Within DFT-HSE06, tetragonal FePt2Ni (space group P4/mmm) (+0.75% (001) biaxial strain) is found to have a calculated electronic band gap of 0.00 eV.